With r²SCAN+D3(BJ), we obtain for ordered W₀.₅Mo₀.₅S₁.₅Se₀.₅ [P2/m] a volume of 19 A^3/atom. Calculations on Hf substituting for Zr (14-fold site) in Zr3Sb4 [I4/mmm] (1 in 15) with r2SCAN yield an electronic density of states near the Fermi level (within about 0.4 eV) of 0.469 states/eV per atom. With r2SCAN, we obtain for a neutral sulfur antisite on the lead site (S(Pb)) in ordered PbSnS₁.₅Te₀.₅ [P1̄] (32-atom cell) a mean outward relaxation of the nearest neighbours around the defect of 0.055 Å and a maximum change in position of a host atom of 0.564 Å. Calculations on a (110)-oriented SrCaMgAsSb surface [Cmc2₁] (8.7 Å film) with LDA yield an ionization potential of 2.9 eV. With SG4, we obtain for a (100)-oriented TiNi₂Al₅ surface [I4/mmm] (5.9 Å film) an electron work function of 4.5 eV. With HSE06, we obtain for a neutral antimony vacancy defect (Vac(Sb)) (site 1 of 2) in In₇As₅Sb₂ [Cm] (42-atom cell) a calculated energy separation between the highest filled and lowest empty states of 0.000 eV. Calculations on Hf₃NbMo₂N₆ [R3] with r²SCAN+D3(BJ) yield an electronic density of states near the Fermi level (within about 0.4 eV) of 0.265 states/eV per atom. Calculations on a chlorine-for-sulfur substitution (Cl(S)) in Sb₂SSe₂ [R3m] (1 in 7) with HSE06+D3(BJ) yield a substitution energy E_sub of 0.1 eV. Calculations on a sheet of TiCl2 [C2/m] (2 layers) with HSE06+D3 yield a cleavage energy Ecl of 0.2 J/m2. Calculations on a (010)-oriented Y₅CS₅ surface [C2/m] (8.1 Å film) with HISS yield a calculated Eg of 0.0 eV. With r2SCAN, we obtain for a neutral titanium vacancy defect (Vac(Ti)) (5-fold site) in Ti₅P₃ [P6₃/mcm] (32-atom cell) a mean outward relaxation of the nearest neighbours around the defect of -0.015 Å and a maximum change in position of a host atom of 0.089 Å. Calculations on the (100) surface of La3Ni7Cu2 [C2/m] (4.1 Å film) with HSE06 (remark: doubtful: it includes the strain energy of another functional's geometry) yield a γ_surf of 1.2 J/m2.